crystal & space group & functional & result \\
\hline
Au3LiZn2 & P4/mmm & PET-OMAD-S (machine-learned potential) & volume 15 Å3/atom \\
orthorhombic AlB₂PAs₂ & Imm2 & Hartree-Fock & calculated minimum direct energy gap 7.989 eV \\